First-principles data

With transition-state theory on r2SCAN+rVV10, we obtain for the reaction N-H* + HBpin → N-B(pin)* + H2 (HBpin = pinacolborane) on amorphous Si$_3$N$_4$, surface groups: 4.3 NH$_2$/nm² + 4.3 NH/nm² (surface cell area 1.16 nm², p = 10 Pa) (remark: this method missed its lab check on sticking probabilities; its edge-sharing tetrahedra may be unusually reactive; one patch of a glass that a learned potential made; the slab has a lower form) a log10 of the net rate per site in s⁻¹, ignoring competing reactions (150 °C) of -1.9, a log10 of the net rate per site in s⁻¹, ignoring competing reactions (250 °C) of -1.9, a log10 of the net rate per site in s⁻¹, ignoring competing reactions (350 °C) of -1.9 and a log10 of the net rate per site in s⁻¹, ignoring competing reactions (450 °C) of -1.9.
Calculations on the reaction MoO2Br2 → MoO2Br* + Br* at a full inhibitor layer of acetylacetone (enol) (bound by Hacac → C5H7O2* + ½ H2; 3.3 per nm²) on bare (110) face of molybdenum (surface cell area 1.54 nm², p = 10 Pa) with transition-state theory on rev-vdW-DF2//r2SCAN+rVV10 (remark: not checked against measurements; from a constrained structure, not a true saddle; the adsorbed precursor is ionized, so this holds only at about one per cell; the inhibitors move aside, over an unknown barrier; the top may be a constrained point on the way into the layer; with estimated vibrations) yield a log10 of the net rate per site in s⁻¹, ignoring competing reactions (250 °C) of -17.4, a log10 of the net rate per site in s⁻¹, ignoring competing reactions (400 °C) of -13.8 and a log10 of the net rate per site in s⁻¹, ignoring competing reactions (550 °C) of -11.4.
With transition-state theory on r2SCAN+rVV10, we obtain for the reaction [C2H3O2]* + Ru(cymene)(chd) → [C2H3O2]Ru(cymene)* + chd (Ru(cymene)(chd) = (1,3-cyclohexadiene)(p-cymene)ruthenium) at a full inhibitor layer of acetic acid (bound by AcOH + OH* → C2H3O2* + H2O; 3.4 per nm²), less one molecule per cell, on amorphous SiO2 with 4.1 OH per nm² (1.45 nm² cell, gas at 10 Pa) (remark: not checked against measurements; from a constrained structure, not a true saddle; one patch of a glass that a learned potential made; the slab has a lower form; the true top may be higher; with estimated vibrations) a log10 of the net rate per site in s⁻¹, ignoring competing reactions (150 °C) of -29.6, a log10 of the net rate per site in s⁻¹, ignoring competing reactions (250 °C) of -24.4 and a log10 of the net rate per site in s⁻¹, ignoring competing reactions (350 °C) of -20.9.
With transition-state theory on rev-vdW-DF2//r2SCAN+rVV10, we obtain for the reaction Ru(EtCp)(NC4H4) → C11H12NRu* + H* (by C-H scission; Ru(EtCp)(NC4H4) = (ethylcyclopentadienyl)(pyrrolyl)ruthenium) at a full inhibitor layer of (dimethylamino)trimethylsilane (bound by SiMe3(NMe2) → SiC5H14N* + ½ H2; 1.9 per nm²) on bare (0001) face of ruthenium (surface cell area 1.57 nm², p = 10 Pa) (remark: not checked against measurements; assumes that the H is carried off; from a constrained structure, not a true saddle; the inhibitors move aside, over an unknown barrier; the top may be a constrained point on the way into the layer; with estimated vibrations) a log10 of the net rate per site in s⁻¹, ignoring competing reactions (150 °C) of -4.4, a log10 of the net rate per site in s⁻¹, ignoring competing reactions (250 °C) of -3.9 and a log10 of the net rate per site in s⁻¹, ignoring competing reactions (350 °C) of -3.6.
Calculations on the reaction O-H* + Ru(tmm)(CO)3 → O-Ru(CO)3(tmm·H)* (Ru(tmm)(CO)3 = tricarbonyl(trimethylenemethane)ruthenium) at a full inhibitor layer of 3-hexyne (bound by hexyne + H* → C6H11*; 2.5 per nm²) on amorphous HfO$_2$ with 6.7 OH/nm² (surface cell area 1.19 nm², p = 10 Pa) with transition-state theory on rev-vdW-DF2//r2SCAN+rVV10 (remark: not checked against measurements; one patch of a glass that a learned potential made; the product can fall back, so it assumes a further step that takes 1 s; with estimated vibrations) yield a log10 of the net rate per site in s⁻¹, ignoring competing reactions (150 °C) of -29.4, a log10 of the net rate per site in s⁻¹, ignoring competing reactions (250 °C) of -26.2 and a log10 of the net rate per site in s⁻¹, ignoring competing reactions (350 °C) of -24.3.
Calculations on the reaction [C2H5O]* + Ru(EtCp)2 → EtCp* + [C2H5O]Ru(EtCp) (Ru(EtCp)2 = bis(ethylcyclopentadienyl)ruthenium) at a full inhibitor layer of ethanol (bound by EtOH + OH* → C2H5O* + H2O; 5.4 per nm²), less one molecule per cell, on amorphous Al2O3 with 7.2 OH per nm² (1.11 nm² cell, gas at 10 Pa) with transition-state theory on HSE06-D3(BJ)//r2SCAN+rVV10 (remark: not checked against measurements; a higher saddle may lie on the way; from a constrained structure, not a true saddle; one patch of a glass that a learned potential made; the products lie above the transition state; the slab has a lower form; with estimated vibrations) yield a log10 of the net rate per site in s⁻¹, ignoring competing reactions (150 °C) of -46.6, a log10 of the net rate per site in s⁻¹, ignoring competing reactions (250 °C) of -38.2 and a log10 of the net rate per site in s⁻¹, ignoring competing reactions (350 °C) of -32.5.
Calculations on the reaction MoCl5 → MoCl4* + Cl* at a full inhibitor layer of hexanethiol (bound by HexSH → C6H13S* + ½ H2; 5.6 per nm²), less one molecule per cell, on bare TiN(100) (1.78 nm² cell, gas at 10 Pa) with transition-state theory on rev-vdW-DF2//r2SCAN+rVV10 (remark: not checked against measurements; from a constrained structure, not a true saddle; other bonds change too; the adsorbed precursor is ionized, so this holds only at about one per cell; the inhibitors move aside, over an unknown barrier; the top may be a constrained point on the way into the layer; with estimated vibrations) yield a log10 of the net rate per site in s⁻¹, ignoring competing reactions (250 °C) of 0.5, a log10 of the net rate per site in s⁻¹, ignoring competing reactions (400 °C) of 0.2 and a log10 of the net rate per site in s⁻¹, ignoring competing reactions (550 °C) of 0.0.
With transition-state theory on r2SCAN+rVV10, we obtain for the reaction Hf(MeCp)2Me(OMe) → Hf(MeCp)2(OMe)* + Me* (Hf(MeCp)2Me(OMe) = methoxo(methyl)bis(methylcyclopentadienyl)hafnium) at a full inhibitor layer of 3-hexyne (bound by hexyne → C6H9* + ½ H2; 2.7 per nm²) on bare (111) face of copper (surface cell area 1.48 nm², p = 10 Pa) (remark: not checked against measurements; a product has no bond to the surface, and might desorb; an unconfirmed saddle; the inhibitors move aside, over an unknown barrier; with estimated vibrations) a log10 of the net rate per site in s⁻¹, ignoring competing reactions (150 °C) of -29.2, a log10 of the net rate per site in s⁻¹, ignoring competing reactions (250 °C) of -24.3 and a log10 of the net rate per site in s⁻¹, ignoring competing reactions (350 °C) of -21.3.
Calculations on the reaction Hf(OtBu)4 → Hf(OtBu)3* + OtBu* (Hf(OtBu)4 = tetrakis(tert-butoxo)hafnium) at a full inhibitor layer of ethanol (bound by EtOH → C2H5O* + ½ H2; 6.7 per nm²) on bare W(110) (1.48 nm² cell, gas at 10 Pa) with transition-state theory on optB88-vdW//r2SCAN+rVV10 (remark: not checked against measurements; from a constrained structure, not a true saddle; the final products' energy is unknown; with estimated vibrations) yield a log10 of the net rate per site in s⁻¹, ignoring competing reactions (150 °C) of -79.7, a log10 of the net rate per site in s⁻¹, ignoring competing reactions (250 °C) of -65.9 and a log10 of the net rate per site in s⁻¹, ignoring competing reactions (350 °C) of -56.5.
Calculations on the reaction Si2H6 → SiH2(SiH3)* + H* (opening one of the surface's Si-Si bonds) on Si(100)-(2×1) with two Cl per dimer, one on each dimer atom (surface cell area 1.18 nm², p = 10 Pa) with transition-state theory on optB88-vdW//r2SCAN+rVV10 (remark: r2SCAN+rVV10 missed its lab check on sticking probabilities; a higher saddle may lie on the way; a lower, reacted state exists; the product can fall back, so it assumes a further step that takes 1 s; with estimated vibrations) yield a log10 of the net rate per site in s⁻¹, ignoring competing reactions (150 °C) of -21.6, a log10 of the net rate per site in s⁻¹, ignoring competing reactions (250 °C) of -18.1, a log10 of the net rate per site in s⁻¹, ignoring competing reactions (350 °C) of -17.2 and a log10 of the net rate per site in s⁻¹, ignoring competing reactions (450 °C) of -16.5.
With transition-state theory on optB88-vdW//r2SCAN+rVV10, we obtain for the reaction [C4H12NSi]* + Ru(tmm)(CO)3 → [C4H12NSi]Ru(tmm)(CO)2* + CO (Ru(tmm)(CO)3 = tricarbonyl(trimethylenemethane)ruthenium) at a full inhibitor layer of bis(dimethylamino)dimethylsilane (bound by SiMe2(NMe2)2 + H* → SiC4H12N* + C2H7N; 1.4 per nm²) on Cu2O(100) with 5.6 bridging OH per nm² (a model of copper's native oxide) (1.43 nm² cell, gas at 10 Pa) (remark: not checked against measurements; an unconfirmed saddle; with estimated vibrations) a log10 of the net rate per site in s⁻¹, ignoring competing reactions (150 °C) of -18.0, a log10 of the net rate per site in s⁻¹, ignoring competing reactions (250 °C) of -14.8 and a log10 of the net rate per site in s⁻¹, ignoring competing reactions (350 °C) of -12.6.
With transition-state theory on optB88-vdW//r2SCAN+rVV10, we obtain for the reaction O-H* + MoCl5 → O-MoCl4* + HCl at a full inhibitor layer of aniline (bound by aniline + OH* → C6H6N* + H2O; 2.7 per nm²) on amorphous TiO$_2$ with 4.1 OH/nm² (surface cell area 1.46 nm², p = 10 Pa) (remark: not checked against measurements; from a constrained structure, not a true saddle; its electronic state is in doubt; one patch of a glass that a learned potential made; the products lie above the transition state; with estimated vibrations) a log10 of the net rate per site in s⁻¹, ignoring competing reactions (250 °C) of 2.6, a log10 of the net rate per site in s⁻¹, ignoring competing reactions (400 °C) of 1.8 and a log10 of the net rate per site in s⁻¹, ignoring competing reactions (550 °C) of 1.2.